DFT results

- solid C4N4S4Si (SMILES S=C=N[Si](N=C=S)(N=C=S)N=C=S), crystal of discrete molecules packed in I41/a, 8 f.u. in the primitive cell: rev-vdW-DF2 d_avg(Si–N) 1.688 Å, closest approach of sulfur and carbon atoms in different molecules 3.43 Å, closest approach of sulfur and silicon atoms in different molecules 3.89 Å, shortest intermolecular d(S···S) 3.62 Å